compound  space group  case  theory  surface energy σ [J m-2]
Re2Al  I4/mmm  (105) surface  r2SCAN meta-GGA  3.1
GeNCl  Pca21  (010) surface  r2SCAN+D4  0.1
CoW₄B(001) slab  #97  -  r2SCAN meta-GGA  3.2
TiMoB2  Amm2  (113) surface  r2SCAN meta-GGA  3.5
YB₆(111) slab  #221  -  r2SCAN meta-GGA  1.4
L12 InLa₃(111) slab  #221  -  r2SCAN meta-GGA  0.8
Zr2RuCd  Fm-3m  (100) surface  r2SCAN meta-GGA  1.0
BiSrO₂Cl(010) slab  #63  -  r2SCAN+rVV10  0.5
D022 TiAl3  I4/mmm  (112) surface  r2SCAN meta-GGA  1.6
Ru₂YB₂C(114) slab  #139  -  r2SCAN meta-GGA  1.9
AlMgLa(211) slab  #74  -  r2SCAN meta-GGA  1.0
MoZrSi(102) slab  #62  -  r2SCAN meta-GGA  2.6
Al₂MgGe₂(0001) slab  #164  -  r2SCAN meta-GGA  0.6
ScCo  Pm-3m  (110) surface  r2SCAN meta-GGA  2.0
TiMg₂O₄(112) slab  #62  -  r2SCAN meta-GGA  1.4
PdO2  P-3m1  (0001) surface  r2SCAN+rVV10  0.2
rutile MgF₂(110) slab  -  -  r2SCAN meta-GGA  0.8
beta1-NiZn  P4/mmm  (101) surface, no spin  r2SCAN meta-GGA  1.7
MoSi2-type Au2Al  I4/mmm  (110) surface  r2SCAN meta-GGA  0.8
Heusler InCu₂Sc(331) slab  #225  -  r2SCAN meta-GGA  1.5
SnCuY(10-12) slab  #186  -  r2SCAN meta-GGA  1.2
antiperovskite CuMn₃N(310) slab  #221  -  r2SCAN meta-GGA  1.7
Pt₂Lu(111) slab  #227  -  r2SCAN meta-GGA  1.7
OsCoW₄(110) slab  #97  ISPIN = 1  r2SCAN meta-GGA  3.2
C15 Laves phase V₂Ta(100) slab  -  -  r2SCAN meta-GGA  3.0
IrTa(101) slab  #123  -  r2SCAN meta-GGA  2.5
B2 PdY(110) slab  -  -  r2SCAN meta-GGA  1.1
Re₂NbSb(100) slab  #225  alternate slab termination  r2SCAN+rVV10  3.0
ScReSi  P-62m  (10-11) surface  r2SCAN meta-GGA  2.2
Mn3AuN  Pm-3m  (111) surface  r2SCAN meta-GGA  1.9
Ir₂RhNb(110) slab  #123  -  r2SCAN meta-GGA  3.1
cotunnite-type BaCl₂(011) slab  -  -  r2SCAN meta-GGA  0.3